Calculated properties

With r²SCAN, we obtain for Ca2Au4AgGa3 in P-4m2 a D(E) averaged from about 0.4 eV below to about 0.4 eV above EF of 0.380 states/eV per atom.

Calculations on SrAg3Al2 in P6/mmm, No. 191 with HSE06 yield a K0 of 66 GPa.